DFT results

- monoclinic Cs₂MgPu₂Se₆ (C2/m): r2SCAN+rVV10 Vzz(Cs) -12.2 ×10²¹ V/m², η of the EFG at Cs 0.01, absolute value of the nuclear quadrupole coupling constant of cesium 1.01 MHz, maximum cesium nuclear quadrupole resonance (NQR) frequency 0.217 MHz, Vzz(Mg) 0.102 ×10²¹ V/m², η of the EFG at Mg 0.86
- C11H9F2NO3 (P21): r2SCAN+rVV10 mean atomic volume 9.5 Å^3/atom
- triclinic CsInBr₃ (P-1): r2SCAN+rVV10 me* 1.30 m_0
- tetragonal Ba₂ZnSe₂F₂ (P-4m2): r2SCAN average QTAIM atomic volume of Ba 24.6 Å^3, average QTAIM atomic volume of Zn 14.9 Å^3, average QTAIM atomic volume of Se 35.3 Å^3, average QTAIM atomic volume of F 14.8 Å^3
- Y6AsTe5 (C2/m): r2SCAN+rVV10 elastic constant C11 108 GPa, elastic constant C12 38.6 GPa, elastic constant C13 51.9 GPa, elastic constant C22 106 GPa, elastic constant C23 53.7 GPa, elastic constant C33 91.8 GPa
- trigonal Ba₆N₃IBr₂ (P-3m1): r2SCAN+rVV10 Vzz(I) 14.5 ×10²¹ V/m², η of the EFG at I 0.00, absolute value of the nuclear quadrupole coupling constant of iodine 242 MHz, maximum iodine nuclear quadrupole resonance (NQR) frequency 72.5 MHz, Vzz(Br) 4.54 ×10²¹ V/m², η of the EFG at Br 0.00
- PdAu8Sn2 (Immm): r2SCAN occupation n_5p per Sn atom 2.7, occupied Sn 5p band center relative to the Fermi level -4.07 eV
- rhombohedral K₂HgGeCl₆ (R3): r2SCAN+rVV10 shifted to the HSE06 gap n(0) 2.09, high-frequency dielectric constant 4.35, n(589 nm) 2.38, Δn(λ → ∞) 0.031, double refraction for 589 nm light 0.043, direct absorption onset at α = 1 μm⁻¹ 2.61 eV
- Ag2AsTeS4 (P1): r2SCAN+rVV10 elastic constant C44 7.4 GPa, elastic constant C55 10.4 GPa, elastic constant C66 16.2 GPa, elastic constant C14 3.7 GPa, elastic constant C15 2.9 GPa, elastic constant C16 2.0 GPa
- orthorhombic CsNd₂Ag₃Te₅ (Cmcm): r2SCAN+rVV10 enthalpy of formation -1.07 eV/atom
- rhombohedral MnIn₂SnCl₆ (R-3): r2SCAN+U+rVV10 separation of the two highest valence bands in the VBM spin channel 0.20 eV
- orthorhombic CsTl₃Br₄ (Cmmm): HSE06 theoretical min. direct gap 3.30 eV, bandgap calculated with spin–orbit coupling (SOC) 2.94 eV, theoretical lowest direct energy gap with spin–orbit effects 2.94 eV
- orthorhombic Na₄AgVCl₈ (Cmmm): r2SCAN+U+rVV10 average partial charge on sodium by Bader partitioning 0.88 e, average partial charge on silver by Bader partitioning 0.61 e, average partial charge on vanadium by Bader partitioning 1.77 e, average partial charge on chlorine by Bader partitioning -0.74 e
- monoclinic Na₃Ce₂ScSe₆ (C2/m): r2SCAN+rVV10 enthalpy of formation -1.90 eV/atom
- trigonal BaGeV₂O₈ (P-3): r2SCAN me* 3.10 m_0
- monoclinic AgBi₆S₉ (C2/m): r2SCAN+rVV10 elastic constant C44 10.7 GPa, elastic constant C55 23.2 GPa, elastic constant C66 22.8 GPa, elastic constant C15 -3.6 GPa, elastic constant C25 -2.5 GPa, elastic constant C35 -10.5 GPa
- monoclinic Y₃CoRh (P2₁/m): r2SCAN occupation n_4d per Y atom 2.0, occupied Y 4d band center relative to the Fermi level -1.89 eV, occupation n_3d per Co atom 7.9, occupied Co 3d band center relative to the Fermi level -2.09 eV, occupation n_4d per Rh atom 8.4, occupied Rh 4d band center relative to the Fermi level -2.56 eV
- orthorhombic FeGeOTe (Pbcm): r2SCAN+rVV10 hole effective mass along [001] 0.11 m_0, hole eff. mass (b direction) 0.49 m_0, a-axis hole effective mass 2.0 m_0
- tetragonal Fe₂NiIr₆ (P4₂/mnm): r2SCAN Vzz(Fe) -1.56 ×10²¹ V/m², η of the EFG at Fe 0.05, Vzz(Ni) -1.74 ×10²¹ V/m², η of the EFG at Ni 0.85, absolute value of the nuclear quadrupole coupling constant of nickel 6.82 MHz, maximum nickel nuclear quadrupole resonance (NQR) frequency 3.80 MHz
- Rh2Ir3 (I4/mmm): r2SCAN occupation n_4d per Rh atom 8.1, occupied Rh 4d band center relative to the Fermi level -3.36 eV, occupation n_5d per Ir atom 7.8, occupied Ir 5d band center relative to the Fermi level -3.85 eV
- hexagonal Nb₂FeGa₃ (P6₃/mmc): r2SCAN magnetic moment 0.00 μ_B/atom
- monoclinic CsCePdS₃ (P2₁/m): r2SCAN+rVV10 perceptual lightness L* 56, CIELAB a* (+ red, − green) -3, b* (CIELAB color) 3, CIELAB chroma C* 4
- monoclinic NaTlFe₂I₈ (C2/m): r2SCAN+U+rVV10 shifted to the HSE06 gap n(0) 2.15, high-frequency dielectric constant 4.64, n(589 nm) 2.63, Δn(λ → ∞) 0.069, double refraction for 589 nm light 0.178, direct absorption onset at α = 1 μm⁻¹ 2.15 eV
- HfZr5P6 (C2/m): r2SCAN average QTAIM atomic volume of Hf 13.2 Å^3, average QTAIM atomic volume of Zr 13.5 Å^3, average QTAIM atomic volume of P 23.3 Å^3
- monoclinic SrSnSiS₄ (P2₁/m): r2SCAN conduction-band density-of-states effective mass 2.0 m_0, effective density of states in the conduction band at room temperature 6.9e+19 cm^-3, CB1–CB2 separation 0.30 eV, effective hole mass 0.96 m_0, density of states effective mass of holes 1.5 m_0, valence-band effective DOS at room temperature 4.5e+19 cm^-3
- TiFePt2 (I4/mmm): r2SCAN bulk modulus B0 219 GPa
- tetragonal Pd₅AlGe (P4/mmm): r2SCAN real part of the dielectric function at 633 nm -7.2, imaginary part of the dielectric function at 633 nm 31
- monoclinic Ag₇Au₄Sb (C2/m): r2SCAN small-sphere absorption in water over the 400–700 nm range 25 μm²/μm³, small-sphere absorption in water over the 700–1350 nm range 2.5 μm²/μm³
- rhombohedral Na₄LiPa₃S₈ (R-3m): r2SCAN enthalpy of formation -1.72 eV/atom
- monoclinic LaGaSe₂ (C2): r2SCAN+rVV10 occupation n_4p per Se atom 4.5, Se 4p-band center vs. VBM (occupied states) -2.89 eV
- monoclinic La₄CoSn₂ (P2₁/m): r2SCAN elastic constant C44 30.6 GPa, elastic constant C55 21.1 GPa, elastic constant C66 13.1 GPa, elastic constant C15 12.4 GPa, elastic constant C25 4.9 GPa, elastic constant C35 -3.6 GPa
- tetragonal Zr₂NbGe₂ (P4/mbm): r2SCAN occupation n_4d per Zr atom 3.1, occupied Zr 4d band center relative to the Fermi level -2.05 eV, occupation n_4d per Nb atom 4.3, occupied Nb 4d band center relative to the Fermi level -1.54 eV, occupation n_4s per Ge atom 1.3, occupied Ge 4s band center relative to the Fermi level -9.20 eV